Calculated properties

Within HSE06 on r2SCAN+rVV10 geometries, a free-standing (001) slab of tetragonal (P42/nmc) ZrO2 with 6 cation layers (planes indexed using lattice constants 3.6, 3.6, 5.2 Å, after adsorption of 4 H2O on each face of the 26 Å² cell) (remark: not checked against measurements; it may have no barrier to the lower form; some molecules are loosely bound and turn easily; sensitive to the arrangement of H; only metastable; the k-mesh can miss a band edge) is found to have an ionization energy averaged over both surfaces of 8.18 eV, an E_vac − E_CBM averaged over both faces of 2.47 eV and a computed band gap (counting any surface states) of 5.71 eV. Within r2SCAN+rVV10, a free-standing (112) slab of tetragonal (P42/nmc) HfO2 with 3 cation layers (Miller indices referred to a 3.6 × 3.6 × 5.2 Å cell, clean surface, symmetry-constrained) (remark: not checked against measurements; keeps its phase only while its symmetry is held; the k-mesh can miss a band edge) is found to have an ionization energy averaged over both surfaces of 6.00 eV, an E_vac − E_CBM averaged over both faces of 2.00 eV and a computed band gap (counting any surface states) of 4.00 eV. a free-standing (100) film of 6 cation layers cut from rutile (P42/mnm) TiO2 (2×2 cell, with 8 H2O taken up on each face per 54 Å² cell) was studied in one-shot HSE06 on r2SCAN+rVV10 orbitals and geometries (remark: this method missed its lab check; some molecules are loosely bound and turn easily; sensitive to the arrangement of H; the k-mesh can miss a band edge), where its ionization energy from the bulk VBM averaged over both surfaces equals 6.89 eV. Within r2SCAN+rVV10, a substrate-free Hf0.5Zr0.5O2 film with a thickness of 6 cation layers, cut parallel to the (100) plane of the polar Pca21 crystal (2 H2O adsorbed for every 26 Å² of each face, alternately stacked Hf and Zr planes, polar direction parallel to c) (remark: not checked against measurements; sensitive to the arrangement of H; the k-mesh can miss a band edge) is found to have an ionization energy at the positive polar face of 6.11 eV, an ionization potential of the negatively polarized surface of 6.03 eV, an Eea (positively polarised face) of 1.60 eV, an EA (negative polar face) of 1.52 eV and a computed band gap (counting any surface states) of 4.52 eV. c-CeO2(100) (fluorite, Fm-3m, free-standing slab, 6 cation layers) (zero adsorbate coverage) was studied in one-shot HSE06 on r2SCAN+rVV10 orbitals and geometries (remark: this method missed its lab check; the k-mesh can miss a band edge), where its ionization energy from the bulk VBM averaged over both surfaces equals 8.13 eV. a substrate-free Hf0.5Zr0.5O2 film with a thickness of 6 cation layers, cut parallel to the (100) plane of the polar Pca21 crystal (polar axis c, Hf and Zr in alternate planes, 1×2 cell, bare, doped with 1 Sr for Hf and 1 O vacancy per 51 Å² cell, dopants in the middle layers) was studied in r2SCAN+rVV10 (remark: not checked against measurements; the k-mesh can miss a band edge), where its ionisation energy (face with the higher vacuum level before doping) equals 7.24 eV, its ionisation energy (face with the lower vacuum level before doping) equals 7.65 eV, its electron affinity (face with the higher vacuum level before doping) equals 3.38 eV, its electron affinity (face with the lower vacuum level before doping) equals 3.80 eV and its computed band gap (counting any surface states) equals 3.85 eV. Within r2SCAN+rVV10, a freestanding rutile-type SnO2 (P42/mnm) nanosheet with (101) faces and a thickness of 6 cation layers (bare slab, in-plane cell relaxed, areas from the unrelaxed cell) (remark: not checked against measurements; the k-mesh can miss a band edge) is found to have an ionization energy averaged over both surfaces of 7.62 eV, an E_vac − E_CBM averaged over both faces of 6.13 eV and a computed band gap (counting any surface states) of 1.49 eV. a freestanding (010)-oriented film of θ-phase Al2O3 (C2/m, 9 cation layers thick) (indices in the a, b, c = 11.8, 2.9, 5.6 Å setting, adsorbate-free) was studied in r2SCAN+rVV10 (remark: not checked against measurements; the k-mesh can miss a band edge), where its ionization energy averaged over both surfaces equals 6.66 eV, its E_vac − E_CBM averaged over both faces equals 3.13 eV and its computed band gap (counting any surface states) equals 3.53 eV. a free-standing (101) slab of tetragonal (P42/nmc) HfO2 with 6 cation layers (indexed with a = 3.6 Å, b = 3.6 Å, c = 5.2 Å, no adsorbates, Mg-doped in the first cation layer, 1 Mg on Hf sites and 1 O vacancy per 45 Å² cell) was studied in one-shot HSE06 on r2SCAN+rVV10 orbitals and geometries (remark: not checked against measurements; includes the doped film's leaving its phase; the k-mesh can miss a band edge), where its vacuum level on the side nearer the dopants minus the valence band edge energy equals 7.38 eV, its ionization energy at the surface far from the dopants equals 5.35 eV, its EEA at the dopant-side face equals 3.77 eV, its EA (far face) equals 1.74 eV and its computed band gap (counting any surface states) equals 3.61 eV.